DFT results

Within HSE06, rubidium tellurate (Rb2TeO4) [I4/mmm, tetragonal] is found to have a computed band gap Eg of 2.73 eV.

Zn2Ga2O5 [P-3m1, trigonal] was studied in HSE06, where its computed band gap Eg equals 3.41 eV.